Q: What does rev-vdW-DF2 give for cyclo[C(CH3)(NCH3)N(CH3)SiH] adsorbed on Co(0001) (remark: some starts fell apart, so it may be short-lived)?
A: The minimum bond length from adsorbed-species nitrogen to surface cobalt is 1.96 angstrom, the minimum bond length from adsorbed-species carbon to surface cobalt is 2.09 angstrom, the minimum bond length from adsorbed-species silicon to surface cobalt is 2.15 angstrom, the minimum bond length from adsorbed-species hydrogen to surface cobalt is 1.59 angstrom, the longest intra-adsorbate C-N bond length is 1.49 angstrom and the d(C–C) in the adsorbate is 1.53 angstrom.